DFT results

Formula  Symmetry  Case  Functional  Result
ThIr2Ge2  P4/nmm  -  r2SCAN  E_f -0.89 eV/atom
orthorhombic FeNi2B  Pnma  -  r2SCAN  avg. imaginary dielectric constant from band-to-band transitions (800–2500 nm) 54.9; volume-normalized absorption cross-section of a small spherical particle in water, averaged over λ = 700–1350 nm 4.3 μm² per μm³; volume-normalized absorption cross-section of a small spherical particle in water, averaged over λ = 400–700 nm 15.6 μm² per μm³
trigonal SrTiTeO6  P312  -  r2SCAN  κ_lat along the a axis at 300 K from the phonon Boltzmann equation in r2SCAN 6.93 W/mK; κ_lat,b (300 K, BTE, r2SCAN) 6.93 W/mK; lattice thermal conductivity along [001] at 300 K obtained by solving the BTE with r2SCAN force constants 4.05 W/mK; phonon mean free path at 50% cumulative lattice thermal conductivity at 300 K (BTE, r2SCAN) 27.4 nm; κL (avg., isotopically pure, 300 K, r2SCAN-BTE) 6.01 W/mK; proportion of heat-carrying phonon scattering due to four-phonon interactions in an r2SCAN BTE calculation at 300 K 5.0 %
tetragonal AgZnInSe3 (110) surface  I-42d  -  r²SCAN+rVV10  ionisation energy 5.79 eV
CrB-type ScSi  -  spin-orbit: if heavy  r2SCAN  electrical resistivity of a square nanowire 8 nm wide at 300 K (r2SCAN, with any SOC correction) 13.5 μΩ·cm
Cd2Ge3O8  C2/m  -  r2SCAN  shear elastic modulus 56 GPa; Young modulus 150 GPa
MnCuSb2  P-3m1  (02-21) surface  r2SCAN  surface energy σ 0.72 J/m^2
hexagonal LiIr  P-6m2  -  r2SCAN  B0 157 GPa
orthorhombic V4O9  Pnma  -  r2SCAN  B0 119 GPa
orthorhombic Ti5Nb5Ge6  Amm2  -  r2SCAN  shear elastic modulus 61 GPa; Young modulus 162 GPa
tetragonal ZnIn2GeN4  I-42m  -  derived from AMSET without the carriers' screening of phonons (r²SCAN's bands fitted to HSE06's, with spin-orbit coupling), and from the phonons' Boltzmann equation (r²SCAN)  maximum n-type thermoelectric figure of merit at 900 K (κL scaled from 300 K) 0.0417
FeIr7  Fm-3m  -  r²SCAN, with independent particles  k_film(193 nm) 1.99; film refractive index at 193 nm 1.03; film thickness required to reach an optical density of 3 at 193 nm 57 nm